Calculated properties

At the r2SCAN+rVV10 with the gap of HSE06, with independent particles level, 1T-SnSe2 shows a highest principal refractive index at 1550 nm of 3.14.